orthorhombic Na$_3$RbF$_4$ (Cmmm, #65) / PET-MAD-S 1.6 (machine-learned potential) / Hill shear modulus 16.39 GPa / VRH-averaged elastic modulus E 43.49 GPa
tetragonal CoMnSb (I$\bar{4}$m2, #119) / DFT-PBEsol (remark: not the ground state) / density ρ 8.195 g/cm3 / mean nearest-neighbour (NN) spacing 2.494 Å / length of lattice vector a 4.092 Å / unit-cell edge length c 5.703 Å / mean distance between the cobalt site and the 8 closest atoms 2.494 Å